harmonic transition-state theory on optB88-vdW//rev-vdW-DF2 predicts that dissociation of adsorbed CH$_{3}$CH$_{2}$CH$_{2}$C into CH$_{3}$CH$_{2}$CHC* and H* on Si-terminated NbSi$_{2}$(10$\bar{1}$2) (remark: the same calculation in rev-vdW-DF2 missed its lab check on barriers) has a log10(k$_{1}$/s⁻¹), forward step, T = 200 °C of 5.0, a log10(k$_{1}$/s⁻¹), forward step, T = 300 °C of 6.3, a log10(k$_{1}$/s⁻¹), forward step, T = 400 °C of 7.3 and a 300 °C reverse rate constant per site at unit coverages, log10(k/s⁻¹) of 5.6.
r2SCAN+rVV10 gives the reaction SiH3(NiPr2) → C6H16NSi* + H* (by C-H scission; SiH3(NiPr2) = (diisopropylamino)silane) on clean Cu(111) surface (in-plane cell area 0.88 nm²) a C–H separation at the saddle point for the bond that breaks of 1.87 Å and a lower limit of the transition-state imaginary frequency of 508 cm⁻¹.
r²SCAN gives Al at the N position ($\mathrm{Al_{N}}$) in NbN (space group P$\bar{6}$m2, No. 187) (remark: not checked against measurements) a solution energy of Al relative to bulk Al and N$_{2}$ of 9.10 eV.
r²SCAN gives a Zn atom (bonded to 5 O; 2.84 Å from the defect) at interstitial H (charge -1; as H on metal; nearest metals Ga at 1.6 Å, Zn at 2.5 Å, Zn at 2.8 Å, Ga at 3.1 Å and Ga at 3.2 Å) in non-crystalline InGaZnO$_{4}$ formed by cooling at 270 kelvin per picosecond (remark: such values missed their lab check; a learned potential made the glass; usually not the lowest form at this charge) a C_Q(⁶⁷Zn) of -24.1 MHz and an EFG asymmetry parameter η of 0.82.
HSE06 gives an Au substitutional ($\mathrm{Au_{Si}}$) in c-Si (net spin moment: 1 μB for charge 0, 0 μB for charge -1) (remark: the spin is unsure; such values missed their lab check) a 0 K emission peak width (FWHM) for capture of a CBM electron by the 0 charge state of 0.11 eV.
ωB97M-V//ωB97X-D3(BJ) gives the gas-phase dissociation SiEt3Cl⁺ → SiEt2Cl + C2H5⁺ (remark: not checked against measurements) an energy of dissociation at 0 K of 2.79 eV.
r2SCAN+rVV10 predicts that a surface W atom (bonded to 10 W, and to Si and Cl of the adsorbate; 0.1 Å above the adsorbate-free surface's top heavy atom; one of 2 alike) beside reacted SiHCl3 (split into Cl2HSi (on W) and Cl (on W)) on clean W(110) surface (adsorbed at a surface density of 0.88 × 10¹⁴ per cm²) (remark: other products may be lower) has a smallest bond length d(W–W) of 2.72 Å, a longest W–W bond length of 3.23 Å, a W(surface)-Si(adsorbate) bond distance of 2.49 Å and a W(surface)-Cl(adsorbate) bond distance of 2.59 Å.
HSE06-D3(BJ)//r2SCAN+rVV10 gives the reaction Al(acac)2* + F* + Hacac(g) → Al(acac)3* + HF(g) at a top Al atom (originally bonded to 4 F and 2 O) on amorphous AlOF (a-AlOF) (surface: rebuilt, cell area: 1.39 nm²) (remark: not checked against measurements; a state may be metastable; crowded by its periodic images; one site of one small amorphous model) a reaction energy for uptake of the ligand of 1.51 eV.
LAK on r2SCAN geometries gives GaAs (F-43m) with Zn on 3.12% of the Ga sites (6.9×10²⁰ cm⁻³) (periodic array of neutral dopants, at the undoped r2SCAN lattice, no spin-orbit coupling) (remark: not checked against measurements) a number of valence-band holes per acceptor of 1.
LC-ωPBE-D3(BJ)/SMD//B3LYP-D4 predicts that Ge-Si bond oxidation in an aqueous medium with HO$_{2}$⁻ as the oxidant (SiGe represented by a Ge(OH)$_{2}$F-SiH$_{3}$ cluster) (3 more waters included explicitly, 1 mol dm⁻³ etchant, oxidation proceeds stepwise) (remark: this method missed its lab check; ωB97M-V's barriers for Ge and SiGe are far above those from measured etch rates) has a Gibbs free energy barrier at 25 °C (largest rise from the reactants or any preceding minimum) of 98.1 kJ/mol and a log₁₀(k$_{TST}$/s⁻¹) per bond (25 °C, [etchant] = 1 M) of -4.4.
a mean-field microkinetic model on rev-vdW-DF2 (worse than guessing on published processes) gives the thermal ALD process for MoSi$_{2}$ with MoOCl$_{4}$ as the first precursor and Si$_{2}$H$_{6}$ as the second reactant on Si-terminated tetragonal MoSi$_{2}$(112) (doses: 10 Pa for 2 s then 100 Pa for 10 s, with 5 s purges) (remark: this model missed its lab check; some by-products' volatility is assumed; saturation is unsure, as dense layers rebuild the surface; no growth of MoSi2, with solid SiO2 favoured; that may be false, as this functional puts deposition too far uphill) a net Mo deposition per ALD cycle at 300 °C of 0.00 atoms/nm², a net Si deposition per ALD cycle at 300 °C of 0.00 atoms/nm², a net Mo deposition per ALD cycle at 400 °C of 0.00 atoms/nm² and a net Si deposition per ALD cycle at 400 °C of 0.00 atoms/nm².
transition-state theory on optB88-vdW//r2SCAN+rVV10 (no better than guessing on published processes) predicts that the initial uptake of tricarbonyl(trimethylenemethane)ruthenium after the inhibitor trimethoxy(propyl)silane (100 Pa; a full layer wherever it stays) on bare Ru(0001) surface relative to amorphous SiO$_{2}$ with 4.1 OH nm⁻² (precursor pressure at the surface 10 Pa) (remark: r2SCAN+rVV10 missed its lab check on sticking probabilities; first steps on ideal surfaces, not a film's selectivity; one patch of a glass that a learned potential made; the reference surface relaxed to a lower form; the slab has a lower form; this approach missed its lab check on selectivity; uptake on Ru(0001) may be too high) has a log10 of the ratio of the uptake rate on Ru(0001) to that on SiO$_{2}$ at 150 °C of -3.3, a log10 of the ratio of the uptake rate on Ru(0001) to that on SiO$_{2}$ at 250 °C of 8.7 and a log10 of the ratio of the uptake rate on Ru(0001) to that on SiO$_{2}$ at 350 °C of 7.4.
r2SCAN+rVV10 on r2SCAN geometries predicts that one impact of a neutral 4 eV Xe atom on clean Pt(111) surface (snapshot at maximum force on the projectile, 45° off normal, 0 K slab, initial line of flight 0.97 and 1.34 Å from two outermost-layer Pt atoms) (remark: not checked against measurements; one trajectory, not a mean) has a potential energy relative to the slab at rest and the projectile at infinity of 1.23 eV.
r2SCAN+rVV10 predicts that a single Au adatom on θ-TaN(0001), with a full layer of NH in the places of the next N (remark: this method missed its lab check on metal adatoms; the program warned about an electronic state; the slab's magnetism may be an artefact; an idealized termination) has an E$_{b}$ of the adatom relative to the free atom (negative = bound) of -1.344 eV.
optB88-vdW//r2SCAN+rVV10 gives the reaction Ru(tmm)(CO)3 → Ru(tmm)(CO)2* + CO (Ru(tmm)(CO)3 = tricarbonyl(trimethylenemethane)ruthenium) at a full inhibitor layer of aniline (bound by aniline → C6H6N* + H*; 1.4 per nm²), less one molecule per cell, on dried non-crystalline SiO$_{2}$ featuring exposed, strained Si sites and free OH groups at an areal density of 1.4 nm⁻² (in-plane cell area 1.45 nm²) (remark: not checked against measurements; one patch of a glass that a learned potential made; the slab has a lower form) a reaction energy to the adsorbed products, relative to the separated reactants of 0.23 eV and a ΔE, separated reactants → separated products of 0.46 eV.
PBEsol ΔSCF on r2SCAN+rVV10 geometries gives a surface Hf atom (bonded to 6 O, and to N of the adsorbate; 1.5 Å below the adsorbate-free surface's top heavy atom) beside the adsorbed product of the step O-Hf(NEt2)3* + H2O → O-Hf(NEt2)2(OH)* + HNEt2 (earlier: Hf(NEt2)4 binds at O-H and loses NEt2 as HNEt2) on hydroxylated m-HfO$_{2}$($\bar{1}$11) with terminal and bridging OH coverages of 2.3 and 2.3 nm⁻² (adsorbed at a surface density of 0.76 × 10¹⁴ per cm²) (remark: its lab check passed, but had no case like this; the product may have lower forms; less sure for a transition metal in a compound) an E$_{B}$(Hf 4f7/2) − E$_{B}$(substrate Hf 4f7/2) of 0.08 eV.
HSE06 predicts that fluorite-type NbH$_{2}$ (r2SCAN lattice parameters and atomic positions) has an average Fermi velocity of 6.88 ×10⁵ m/s.
ωB97M(2)//PBE0-D3(BJ) gives the gas-phase reaction InCl2(dmae) → InCl2 + dmae (dmae: 2-dimethylaminoethoxo) (remark: not checked against measurements) a BDE at 298 K of 403.1 kJ/mol.
RPBE//rev-vdW-DF2 gives CHNH$_{2}$* → CNH$_{2}$* + H* on the Si-terminated C54-TiSi$_{2}$(111) surface an activation barrier relative to the adsorbed reactant of 0.81 eV.
r2SCAN+rVV10 gives the tetragonal polymorph of Hf$_{0.5}$Zr$_{0.5}$O$_{2}$ (P42/nmc) with carbon replacing 3.12% of the host cations (zero pressure, one Zr$_{16}$Hf$_{15}$CO$_{64}$ SQS) (remark: the tetragonal cell is distorted, and is tetragonal only on average) a Born effective charge Z* of C (average) of 2.66 e, a Born effective charge Z* of Hf (average) of 5.26 e, a Born effective charge Z* of Zr (average) of 5.34 e and a Born effective charge Z* of O (average) of -2.61 e.
CCSD(T)//ωB97X-D3(BJ) predicts that gaseous MoO(OMe) (name: methoxooxomolybdenum) (remark: not checked against measurements) has a vertical ionization potential of 7.81 eV, an adiabatic ionisation potential (AIP) of 7.72 eV, a vertical electron affinity EA_v of 0.93 eV, an adiabatic electron affinity (AEA) of 1.03 eV and an anion vertical electron detachment energy (VEDE) of 1.02 eV.
optB88-vdW//rev-vdW-DF2 gives SiHI adsorbed on Mo(321) (remark: the same calculation in rev-vdW-DF2 missed its lab check; some starts fell apart, so it may be short-lived) a formation energy (gas-phase references: SiH$_{4}$, HI, H$_{2}$) of -2.42 eV.
PBEsol predicts that oxygen-deficient layered hexagonal Zn$_{0.67}$Mg$_{0.33}$O (no buckling allowed) with Na at a cation fraction of 4.17% compensated by vacancies at 2.08% of the oxygen positions (zero pressure, one Zn$_{30}$Mg$_{16}$Na$_{2}$O$_{47}$ SQS) (remark: not checked against measurements) has a lattice parameter a of 3.467 Å and a c-axis lattice constant of 4.348 Å.
r²SCAN gives B on Y's site in YAG (Y3Al5O12) (space group Ia-3d) a nearest-neighbour distance d$_{NN}$ of B (neighbour: O), charge +1 of 1.39 Å, a B off-site displacement, q = +1 of 1.51 Å, a nearest-neighbour distance d$_{NN}$ of B (neighbour: O), charge 0 of 1.39 Å, a B off-site displacement, q = 0 of 1.53 Å, a nearest-neighbour distance d$_{NN}$ of B (neighbour: O), charge -1 of 1.52 Å and a B off-site displacement, q = -1 of 1.19 Å.